Relaxed structures from a DFT study of Zr(cyclo[CCHCHCHCH])CpCl2 adsorbed on Al-terminated D023-ZrAl3(110)

They can include metastable forms and reference structures, such as a clean host or a free molecule. Learned potentials proposed many of the starting structures, and made any amorphous part.

A slab (Al110C10Cl2H9Zr31), relaxed in rev-vdW-DF2 with the first 80 atoms held:
162
Lattice="16.5987 0 0 -7.5872 14.7631 0 0 0 27.5" pbc="T T F"
Al 8.299 0 6
Al 15.389 0.738 6
Al 5.881 1.476 6
Al 12.971 2.215 6
Al 3.462 2.953 6
Al 10.552 3.691 6
Al 1.044 4.429 6
Al 8.134 5.167 6
Al -1.375 5.905 6
Al 5.715 6.643 6
Al -3.794 7.382 6
Al 3.296 8.12 6
Al 10.386 8.858 6
Al 0.878 9.596 6
Al 7.968 10.334 6
Al -1.541 11.072 6
Al 5.549 11.81 6
Al -3.959 12.549 6
Al 3.131 13.287 6
Al -6.378 14.025 6
Al 3.546 0.37 7.417
Zr 10.692 1.2 7.417
Zr 1.07 1.753 7.417
Al 8.216 2.583 7.417
Al -1.292 3.323 7.417
Zr 5.854 4.153 7.417
Zr 12.831 4.705 7.417
Al 3.379 5.535 7.417
Al 10.47 6.275 7.417
Zr 1.017 7.105 7.417
Zr 7.994 7.658 7.417
Al -1.458 8.488 7.417
Al 5.633 9.228 7.417
Zr -3.82 10.058 7.417
Zr 3.157 10.611 7.417
Al 10.303 11.441 7.417
Al 0.796 12.181 7.417
Zr 7.942 13.011 7.417
Zr -1.68 13.563 7.417
Al 5.466 14.393 7.417
Al 8.299 0 8.834
Al 15.389 0.738 8.834
Al 5.881 1.476 8.834
Al 12.971 2.215 8.834
Al 3.462 2.953 8.834
Al 10.552 3.691 8.834
Al 1.044 4.429 8.834
Al 8.134 5.167 8.834
Al -1.375 5.905 8.834
Al 5.715 6.643 8.834
Al -3.794 7.382 8.834
Al 3.296 8.12 8.834
Al 10.386 8.858 8.834
Al 0.878 9.596 8.834
Al 7.968 10.334 8.834
Al -1.541 11.072 8.834
Al 5.549 11.81 8.834
Al -3.959 12.549 8.834
Al 3.131 13.287 8.834
Al -6.378 14.025 8.834
Zr 3.488 0.276 10.25
Al 10.634 1.106 10.25
Al 1.127 1.846 10.25
Zr 8.273 2.676 10.25
Zr -1.349 3.229 10.25
Al 5.797 4.059 10.25
Al 12.889 4.799 10.25
Zr 3.436 5.629 10.25
Zr 10.413 6.182 10.25
Al 0.96 7.012 10.25
Al 8.051 7.752 10.25
Zr -1.401 8.582 10.25
Zr 5.576 9.134 10.25
Al -3.877 9.964 10.25
Al 3.214 10.704 10.25
Zr 10.36 11.534 10.25
Zr 0.738 12.087 10.25
Al 7.885 12.917 10.25
Al -1.623 13.657 10.25
Zr 5.523 14.487 10.25
Al 8.301 0.004 11.585
Al 5.885 1.477 11.582
Al 3.464 2.953 11.58
Al 1.042 4.423 11.582
Al -1.375 5.909 11.571
Al -3.79 7.389 11.611
Al 10.393 8.858 11.614
Al 7.975 10.331 11.554
Al 5.546 11.813 11.578
Al 3.124 13.29 11.586
Al 15.368 0.754 11.718
Al 12.983 2.208 11.723
Al 10.537 3.705 11.728
Al 8.155 5.164 11.725
Al 5.706 6.651 11.718
Al 3.32 8.108 11.72
Al 0.871 9.599 11.696
Al -1.528 11.061 11.703
Al -3.98 12.555 11.715
Al -6.375 14.021 11.703
Zr 1.028 7.085 13.039
Zr 8.009 7.687 13.05
Zr 3.162 10.618 13.045
Zr 7.916 13.007 13.034
Zr -1.693 13.568 13.049
Zr 10.677 1.19 13.055
Zr 1.076 1.759 13.051
Zr 5.856 4.137 13.051
Zr 12.846 4.729 13.059
Zr -3.808 10.04 13.063
Al -1.364 8.571 13.298
Al 8.264 2.662 13.419
Al -1.335 3.241 13.406
Al 3.442 5.607 13.401
Al 10.444 6.255 13.421
Al 5.578 9.142 13.399
Al 10.349 11.522 13.354
Al 0.73 12.075 13.364
Al 5.5 14.472 13.409
Al 3.478 0.254 13.471
Al 5.873 1.458 14.228
Al 3.467 2.948 14.228
Al 1.059 4.428 14.228
Al -1.349 5.893 14.212
Al 7.923 10.359 14.183
Al 5.527 11.814 14.223
Al 3.116 13.284 14.24
Al 0.696 14.746 14.235
Al -3.759 7.375 14.28
Al 10.369 8.924 14.363
Al 5.726 6.647 14.545
Al 3.326 8.099 14.543
Al -6.422 14.014 14.51
Al 15.364 0.745 14.551
Al 12.976 2.215 14.552
Al 10.543 3.719 14.558
Al 8.16 5.179 14.557
Al 0.969 9.563 14.613
Al -1.618 11.133 14.57
Al -3.989 12.486 14.699
Zr -3.412 9.567 16.425
H -0.055 8.522 16.55
C 0.02 9.613 16.537
Cl 10.416 9.64 16.542
C -1.18 10.494 16.471
H 12.455 6.421 16.967
H -1.527 7.076 17.013
Cl -4.009 12.059 17.036
C -0.75 11.696 17.106
H -1.355 12.6 17.182
C 1.029 10.296 17.289
C -3.705 7.267 17.494
C -2.319 7.602 17.543
H 2.003 9.881 17.554
C 0.569 11.578 17.592
H 1.134 12.36 18.096
C 12.213 8.15 18.367
C -2.156 8.689 18.437
H 11.148 8.146 18.566
H -1.22 9.165 18.711
C -3.441 9.047 18.925
H -3.657 9.857 19.618

A slab (Al110C10Cl2H9Zr31), relaxed in rev-vdW-DF2 with the first 80 atoms held:
162
Lattice="16.5987 0 0 -7.5872 14.7631 0 0 0 27.5" pbc="T T F"
Al 8.299 0 6
Al 15.389 0.738 6
Al 5.881 1.476 6
Al 12.971 2.215 6
Al 3.462 2.953 6
Al 10.552 3.691 6
Al 1.044 4.429 6
Al 8.134 5.167 6
Al -1.375 5.905 6
Al 5.715 6.643 6
Al -3.794 7.382 6
Al 3.296 8.12 6
Al 10.386 8.858 6
Al 0.878 9.596 6
Al 7.968 10.334 6
Al -1.541 11.072 6
Al 5.549 11.81 6
Al -3.959 12.549 6
Al 3.131 13.287 6
Al -6.378 14.025 6
Al 3.546 0.37 7.417
Zr 10.692 1.2 7.417
Zr 1.07 1.753 7.417
Al 8.216 2.583 7.417
Al -1.292 3.323 7.417
Zr 5.854 4.153 7.417
Zr 12.831 4.705 7.417
Al 3.379 5.535 7.417
Al 10.47 6.275 7.417
Zr 1.017 7.105 7.417
Zr 7.994 7.658 7.417
Al -1.458 8.488 7.417
Al 5.633 9.228 7.417
Zr -3.82 10.058 7.417
Zr 3.157 10.611 7.417
Al 10.303 11.441 7.417
Al 0.796 12.181 7.417
Zr 7.942 13.011 7.417
Zr -1.68 13.563 7.417
Al 5.466 14.393 7.417
Al 8.299 0 8.834
Al 15.389 0.738 8.834
Al 5.881 1.476 8.834
Al 12.971 2.215 8.834
Al 3.462 2.953 8.834
Al 10.552 3.691 8.834
Al 1.044 4.429 8.834
Al 8.134 5.167 8.834
Al -1.375 5.905 8.834
Al 5.715 6.643 8.834
Al -3.794 7.382 8.834
Al 3.296 8.12 8.834
Al 10.386 8.858 8.834
Al 0.878 9.596 8.834
Al 7.968 10.334 8.834
Al -1.541 11.072 8.834
Al 5.549 11.81 8.834
Al -3.959 12.549 8.834
Al 3.131 13.287 8.834
Al -6.378 14.025 8.834
Zr 3.488 0.276 10.25
Al 10.634 1.106 10.25
Al 1.127 1.846 10.25
Zr 8.273 2.676 10.25
Zr -1.349 3.229 10.25
Al 5.797 4.059 10.25
Al 12.889 4.799 10.25
Zr 3.436 5.629 10.25
Zr 10.413 6.182 10.25
Al 0.96 7.012 10.25
Al 8.051 7.752 10.25
Zr -1.401 8.582 10.25
Zr 5.576 9.134 10.25
Al -3.877 9.964 10.25
Al 3.214 10.704 10.25
Zr 10.36 11.534 10.25
Zr 0.738 12.087 10.25
Al 7.885 12.917 10.25
Al -1.623 13.657 10.25
Zr 5.523 14.487 10.25
Al 8.299 0 11.579
Al 5.883 1.481 11.583
Al 3.462 2.95 11.576
Al 1.043 4.429 11.577
Al -1.374 5.909 11.583
Al -3.795 7.381 11.579
Al 10.382 8.857 11.584
Al 7.968 10.335 11.584
Al 5.547 11.81 11.584
Al 3.127 13.284 11.582
Al 15.376 0.749 11.708
Al 12.973 2.213 11.701
Al 10.529 3.706 11.721
Al 8.148 5.161 11.722
Al 5.699 6.656 11.723
Al 3.314 8.111 11.723
Al 0.866 9.605 11.721
Al -1.515 11.057 11.721
Al -3.952 12.544 11.678
Al -6.358 14.011 11.719
Zr 10.672 1.19 13.043
Zr 12.835 4.725 13.047
Zr -3.824 10.032 13.041
Zr 7.935 13.015 13.032
Zr -1.662 13.579 13.047
Zr 1.061 1.746 13.062
Zr 5.846 4.145 13.052
Zr 1.013 7.094 13.051
Zr 8 7.674 13.056
Zr 3.166 10.622 13.054
Al 3.463 0.246 13.432
Al 8.255 2.659 13.405
Al 3.427 5.616 13.417
Al 10.423 6.207 13.406
Al -1.408 8.558 13.407
Al 5.59 9.16 13.415
Al 10.361 11.554 13.377
Al 0.755 12.106 13.408
Al 5.528 14.498 13.426
Al -1.36 3.207 13.463
Al 8.3 0.001 14.232
Al 5.864 1.477 14.228
Al 3.454 2.942 14.208
Al 1.04 4.418 14.212
Al -1.371 5.893 14.229
Al -3.79 7.381 14.232
Al 10.382 8.87 14.234
Al 7.98 10.361 14.228
Al 5.564 11.831 14.229
Al 3.141 13.291 14.23
Al 12.923 2.236 14.502
Al -3.897 12.489 14.47
Al 15.384 0.713 14.644
Al 10.529 3.705 14.552
Al 8.145 5.162 14.554
Al 5.703 6.657 14.555
Al 3.311 8.116 14.556
Al 0.871 9.601 14.554
Al -1.516 11.056 14.555
Al -6.405 14.032 14.693
C -6.121 13.502 16.608
H 2.819 1.847 16.843
H 0.376 2.949 16.862
H 8.581 12.364 17.009
Cl 15.105 0.558 17.053
H -4.113 14.288 17.23
C 9.552 12.702 17.371
C -5.011 13.725 17.484
C 2.211 2.025 17.729
C 0.926 2.618 17.741
Zr 0.654 0.202 18.419
C 10.079 12.459 18.658
C -5.264 13.115 18.745
C 2.55 1.689 19.073
C 0.462 2.643 19.083
H 3.479 1.229 19.401
H -0.51 2.996 19.418
H 9.588 11.918 19.463
H -4.606 13.118 19.613
C 1.474 2.086 19.905
Cl 8.433 14.472 20.443
H 1.412 1.942 20.98

A slab (Al110C10Cl2H9Zr31), relaxed in rev-vdW-DF2 with the first 80 atoms held:
162
Lattice="16.5987 0 0 -7.5872 14.7631 0 0 0 27.5" pbc="T T F"
Al 8.299 0 6
Al 15.389 0.738 6
Al 5.881 1.476 6
Al 12.971 2.215 6
Al 3.462 2.953 6
Al 10.552 3.691 6
Al 1.044 4.429 6
Al 8.134 5.167 6
Al -1.375 5.905 6
Al 5.715 6.643 6
Al -3.794 7.382 6
Al 3.296 8.12 6
Al 10.386 8.858 6
Al 0.878 9.596 6
Al 7.968 10.334 6
Al -1.541 11.072 6
Al 5.549 11.81 6
Al -3.959 12.549 6
Al 3.131 13.287 6
Al -6.378 14.025 6
Al 3.546 0.37 7.417
Zr 10.692 1.2 7.417
Zr 1.07 1.753 7.417
Al 8.216 2.583 7.417
Al -1.292 3.323 7.417
Zr 5.854 4.153 7.417
Zr 12.831 4.705 7.417
Al 3.379 5.535 7.417
Al 10.47 6.275 7.417
Zr 1.017 7.105 7.417
Zr 7.994 7.658 7.417
Al -1.458 8.488 7.417
Al 5.633 9.228 7.417
Zr -3.82 10.058 7.417
Zr 3.157 10.611 7.417
Al 10.303 11.441 7.417
Al 0.796 12.181 7.417
Zr 7.942 13.011 7.417
Zr -1.68 13.563 7.417
Al 5.466 14.393 7.417
Al 8.299 0 8.834
Al 15.389 0.738 8.834
Al 5.881 1.476 8.834
Al 12.971 2.215 8.834
Al 3.462 2.953 8.834
Al 10.552 3.691 8.834
Al 1.044 4.429 8.834
Al 8.134 5.167 8.834
Al -1.375 5.905 8.834
Al 5.715 6.643 8.834
Al -3.794 7.382 8.834
Al 3.296 8.12 8.834
Al 10.386 8.858 8.834
Al 0.878 9.596 8.834
Al 7.968 10.334 8.834
Al -1.541 11.072 8.834
Al 5.549 11.81 8.834
Al -3.959 12.549 8.834
Al 3.131 13.287 8.834
Al -6.378 14.025 8.834
Zr 3.488 0.276 10.25
Al 10.634 1.106 10.25
Al 1.127 1.846 10.25
Zr 8.273 2.676 10.25
Zr -1.349 3.229 10.25
Al 5.797 4.059 10.25
Al 12.889 4.799 10.25
Zr 3.436 5.629 10.25
Zr 10.413 6.182 10.25
Al 0.96 7.012 10.25
Al 8.051 7.752 10.25
Zr -1.401 8.582 10.25
Zr 5.576 9.134 10.25
Al -3.877 9.964 10.25
Al 3.214 10.704 10.25
Zr 10.36 11.534 10.25
Zr 0.738 12.087 10.25
Al 7.885 12.917 10.25
Al -1.623 13.657 10.25
Zr 5.523 14.487 10.25
Al 8.298 0 11.579
Al 5.88 1.482 11.582
Al 3.46 2.951 11.588
Al 1.043 4.428 11.585
Al -1.375 5.908 11.582
Al 12.804 7.38 11.579
Al 10.381 8.854 11.583
Al 7.969 10.334 11.593
Al 5.545 11.811 11.571
Al 3.127 13.285 11.584
Al 15.375 0.75 11.704
Al 12.974 2.213 11.703
Al 10.529 3.706 11.721
Al 8.146 5.162 11.724
Al 5.699 6.657 11.726
Al 3.315 8.109 11.725
Al 0.866 9.604 11.722
Al -1.514 11.057 11.72
Al -3.951 12.544 11.675
Al -6.356 14.014 11.713
Zr 10.672 1.191 13.044
Zr 12.834 4.723 13.048
Zr -3.822 10.032 13.041
Zr 7.934 13.017 13.016
Zr -1.661 13.579 13.042
Zr 1.057 1.744 13.06
Zr 5.843 4.143 13.056
Zr 1.013 7.091 13.054
Zr 8 7.679 13.061
Zr 3.166 10.622 13.054
Al 3.463 0.253 13.415
Al 8.255 2.66 13.407
Al 3.422 5.607 13.417
Al 10.422 6.208 13.404
Al -1.408 8.557 13.406
Al 5.599 9.17 13.44
Al 10.363 11.557 13.384
Al 0.756 12.105 13.404
Al 5.523 14.495 13.415
Al -1.36 3.211 13.458
Al 8.3 0 14.231
Al 5.866 1.476 14.229
Al 3.445 2.93 14.234
Al 1.034 4.408 14.229
Al -1.373 5.894 14.228
Al -3.79 7.381 14.232
Al 10.382 8.873 14.227
Al 5.558 11.836 14.209
Al 3.137 13.292 14.231
Al 7.992 10.384 14.279
Al 12.928 2.23 14.508
Al -3.884 12.507 14.459
Al 15.379 0.705 14.617
Al 10.529 3.705 14.553
Al 8.144 5.165 14.556
Al 5.701 6.656 14.557
Al 3.31 8.114 14.556
Al 0.871 9.601 14.555
Al -1.515 11.056 14.554
Al -6.416 14.006 14.686
C -6.021 13.718 16.634
H -5.762 11.5 16.867
Cl 15.122 0.497 17.074
Cl 7.898 11.362 17.068
C -5.74 12.49 17.32
H 1.534 1.045 17.452
C -5.899 14.744 17.632
Zr 8.727 13.355 18.271
C -5.494 12.751 18.691
C -5.583 14.162 18.882
H 5.961 12.083 19.292
H -5.253 12.013 19.455
H 6.095 14.759 19.5
C 6.766 12.649 19.752
H -5.426 14.692 19.82
C 6.84 14.054 19.856
C 7.959 12.102 20.304
H 8.208 11.045 20.361
C 8.083 14.392 20.46
H 16.025 0.634 20.673
C 8.76 13.178 20.763
H 9.722 13.09 21.259

A slab (Al110C10Cl2H9Zr31), relaxed in rev-vdW-DF2 with the first 80 atoms held:
162
Lattice="16.5987 0 0 -7.5872 14.7631 0 0 0 27.5" pbc="T T F"
Al 8.299 0 6
Al 15.389 0.738 6
Al 5.881 1.476 6
Al 12.971 2.215 6
Al 3.462 2.953 6
Al 10.552 3.691 6
Al 1.044 4.429 6
Al 8.134 5.167 6
Al -1.375 5.905 6
Al 5.715 6.643 6
Al -3.794 7.382 6
Al 3.296 8.12 6
Al 10.386 8.858 6
Al 0.878 9.596 6
Al 7.968 10.334 6
Al -1.541 11.072 6
Al 5.549 11.81 6
Al -3.959 12.549 6
Al 3.131 13.287 6
Al -6.378 14.025 6
Al 3.546 0.37 7.417
Zr 10.692 1.2 7.417
Zr 1.07 1.753 7.417
Al 8.216 2.583 7.417
Al -1.292 3.323 7.417
Zr 5.854 4.153 7.417
Zr 12.831 4.705 7.417
Al 3.379 5.535 7.417
Al 10.47 6.275 7.417
Zr 1.017 7.105 7.417
Zr 7.994 7.658 7.417
Al -1.458 8.488 7.417
Al 5.633 9.228 7.417
Zr -3.82 10.058 7.417
Zr 3.157 10.611 7.417
Al 10.303 11.441 7.417
Al 0.796 12.181 7.417
Zr 7.942 13.011 7.417
Zr -1.68 13.563 7.417
Al 5.466 14.393 7.417
Al 8.299 0 8.834
Al 15.389 0.738 8.834
Al 5.881 1.476 8.834
Al 12.971 2.215 8.834
Al 3.462 2.953 8.834
Al 10.552 3.691 8.834
Al 1.044 4.429 8.834
Al 8.134 5.167 8.834
Al -1.375 5.905 8.834
Al 5.715 6.643 8.834
Al -3.794 7.382 8.834
Al 3.296 8.12 8.834
Al 10.386 8.858 8.834
Al 0.878 9.596 8.834
Al 7.968 10.334 8.834
Al -1.541 11.072 8.834
Al 5.549 11.81 8.834
Al -3.959 12.549 8.834
Al 3.131 13.287 8.834
Al -6.378 14.025 8.834
Zr 3.488 0.276 10.25
Al 10.634 1.106 10.25
Al 1.127 1.846 10.25
Zr 8.273 2.676 10.25
Zr -1.349 3.229 10.25
Al 5.797 4.059 10.25
Al 12.889 4.799 10.25
Zr 3.436 5.629 10.25
Zr 10.413 6.182 10.25
Al 0.96 7.012 10.25
Al 8.051 7.752 10.25
Zr -1.401 8.582 10.25
Zr 5.576 9.134 10.25
Al -3.877 9.964 10.25
Al 3.214 10.704 10.25
Zr 10.36 11.534 10.25
Zr 0.738 12.087 10.25
Al 7.885 12.917 10.25
Al -1.623 13.657 10.25
Zr 5.523 14.487 10.25
Al 8.304 0.001 11.582
Al 5.882 1.474 11.577
Al 3.459 2.951 11.584
Al 1.047 4.428 11.574
Al -1.371 5.906 11.602
Al -3.791 7.378 11.56
Al 10.384 8.859 11.576
Al 7.967 10.34 11.582
Al 5.549 11.811 11.586
Al 3.13 13.285 11.586
Al 15.371 0.752 11.727
Al 12.991 2.207 11.726
Al 10.542 3.698 11.719
Al 8.16 5.152 11.718
Al 5.72 6.639 11.679
Al 3.299 8.113 11.691
Al 0.851 9.602 11.727
Al -1.548 11.076 11.683
Al -3.986 12.566 11.718
Al -6.368 14.02 11.721
Zr 5.86 4.122 13.038
Zr 12.84 4.724 13.047
Zr 8.012 7.673 13.041
Zr -3.847 10.049 13.037
Zr -1.677 13.586 13.042
Zr 10.691 1.186 13.055
Zr 1.077 1.767 13.057
Zr 1.025 7.097 13.058
Zr 3.147 10.597 13.065
Zr 7.929 13.004 13.054
Al 3.498 0.3 13.406
Al 8.271 2.649 13.407
Al -1.319 3.292 13.423
Al 3.459 5.635 13.364
Al 10.421 6.196 13.405
Al -1.391 8.589 13.397
Al 5.571 9.123 13.418
Al 10.338 11.519 13.404
Al 0.725 12.063 13.437
Al 5.511 14.471 13.421
Al 5.885 1.472 14.23
Al 3.469 2.957 14.23
Al 1.095 4.461 14.21
Al 12.791 7.388 14.187
Al 10.379 8.863 14.228
Al 7.953 10.335 14.229
Al 5.533 11.794 14.232
Al 3.12 13.265 14.234
Al 0.717 14.751 14.228
Al -1.362 5.951 14.335
Al 5.779 6.595 14.456
Al -1.615 11.112 14.47
Al 15.375 0.762 14.558
Al 12.997 2.223 14.558
Al 10.553 3.697 14.552
Al 8.158 5.149 14.55
Al 3.272 8.123 14.566
Al -3.988 12.564 14.552
Al -6.371 14.022 14.554
Al 0.874 9.589 14.751
Cl -1.316 6.054 16.664
C 0.516 9.469 16.72
Cl 3.549 7.641 16.823
H -1.607 8.755 16.796
C -0.682 8.97 17.329
H 0.678 3.915 17.361
H 3.214 4.792 17.471
Zr 1.009 7.145 17.483
H 2.473 9.954 17.708
C 1.455 9.586 17.803
C 1.076 4.636 18.073
C 2.406 5.089 18.136
C -0.467 8.723 18.706
C 0.872 9.117 19.003
C 0.33 5.309 19.088
C 2.496 6.051 19.188
H -0.727 5.175 19.296
H -1.194 8.331 19.415
H 3.394 6.583 19.491
C 1.218 6.154 19.791
H 1.347 9.098 19.982
H 0.962 6.776 20.645
